Calculated properties

ωB97M-V//r²SCAN+rVV10 with a CCSD(T) cluster correction gives the etch step (*Si)3SiH + H2O(g) → (*Si)3Si(OH) + H2(g) (H2O replacing H) on Si(111) with one H bonded to every outermost Si atom (1.15 nm² cell) (remark: not checked against measurements) an adsorption energy before reaction (negative if bound) of -0.11 eV, a net reaction energy including product desorption, relative to the separated reactants of -0.53 eV, a ΔE from separated reactants to adsorbed products, prior to desorption of -0.57 eV and an energy to desorb the gaseous product of 0.05 eV.
B2GP-PLYP-D3(BJ)//ωB97X-D3(BJ) predicts that gaseous SiOBr2 (name: dibromooxosilicon) (remark: not checked against measurements) has an EA (vertical) of 0.58 eV, an AEA of 1.96 eV and a VDE (anion) of 3.11 eV.
rev-vdW-DF2 gives Al/Ir-terminated IrAl(110) with one Ir atom 0.3 Å below the surface replaced by N (N relaxes off the site) a perpendicular height of nitrogen measured from the outermost atoms of the clean surface of 0.01 Å, a N offset from the lattice site of 1.32 Å, a distance from the nitrogen atom to its nearest aluminum neighbor of 1.98 Å, a distance from the nitrogen atom to its nearest iridium neighbor of 2.08 Å, a q_Bader(N) of -1.82 e and a maximum displacement of the host atoms of 0.35 Å.
DFT (LDA) gives a parallel-stacked heterobilayer of ZrS2 on GaSe sliding from the AbbA BcA to the AbbA CaB configuration (sites lettered from the bottom, anions in capitals, strained to a common lattice) (remark: not checked against measurements; the LDA lacks long-range dispersion) an interlayer binding energy (in AbbA BcA stacking) of 11.03 meV/Å².